Ti6NiAl in Pm-3 by HSE => theoretical bandgap 0.0 eV
langasite Ba3Fe3Si2TaO14, up-up-down spin configuration by LC-ωPBE => theoretical bandgap 9.5 eV
Co1 Mn3 Ni4 in P4/mmm, No. 123 by r2SCAN+SOC => electronic density of states near the Fermi level (within about 0.2 eV) 0.613 states/eV per atom, maximum spin magnetic moment on a single atom 3.431 μB, maximum absolute local orbital moment 0.073 μB
Ta4MoTe10 in R3m by r2SCAN+rVV10 => volume per atom 27 Å³/atom
Nb1 S2 Se4 Sn2 in P3m1, No. 156 by r2SCAN+D3(BJ) => electronic density of states near the Fermi level (within about 0.2 eV) 0.539 states/eV per atom
Pd1 Ta1 in P4/nmm, No. 129, (001) plane strained biaxially by +3%, remaining dimensions unchanged by LDA+SOC => electronic density of states near the Fermi level (within about 0.2 eV) 0.648 states/eV per atom, mean magnitude of the group velocity on the Fermi surface 3.944 10⁵ m/s
Cs2Hg2Br2I3Cl in Pm, +0.8% uniaxial strain along [001] by SOGGA (remark: doubtful) => reciprocal of the direction-averaged inverse hole effective mass 2.132 m_0
ordered Ba0.8Ca0.2O in I4/m, No. 87, in the Sr4CaO5 lattice by MACE-MPA-0 (machine-learned potential) => compression modulus 145 GPa
As1 Bi1 S3 Se2 Sn2 in Cm, No. 8 by PET-OMat-S (machine-learned potential) (remark: without LO-TO splitting) => highest phonon wavenumber at q = 0 (without LO–TO splitting) 313 cm-1
Mg2CdZnTe4 in I-42m by r²SCAN => theoretical minimum vertical band gap 2.129 eV
Ag1 Al1 Mg2 Se4 in I-42m, No. 121 by WC (remark: doubtful: it includes the strain energy of another functional's geometry) => enthalpy of formation -0.9 eV atom⁻¹
Pd2PtNi3 in R-3m by MS-PBEl => electronic density of states near the Fermi level (within about 0.4 eV) 0.792 states/eV per atom, DOS spin polarization near EF -46.19 %, maximum spin magnetic moment on a single atom 1.000 μB
ordered Rb1.5K0.5ZnPb in Pm, No. 6, -0.75% (001) biaxial strain by HSE => theoretical bandgap 0.5 eV
Co5 Hf1 in F-43m, No. 216 by GGA-PBEsol => enthalpy of formation -0.2 eV atom⁻¹
H1 O1 Tl1 in P-1, No. 2, in the InHO lattice by rev-vdW-DF2 => mean nearest-neighbour distance 1.722 Å, mean Tl-site bond distance (CN = 3) 2.205 Å
Ag3 Au3 Co1 In5 in P3m1, No. 156 by r²SCAN (remark: doubtful: the run may have ended in a false, metastable or unconverged electronic or spin state) => enthalpy of formation 0.0 eV atom⁻¹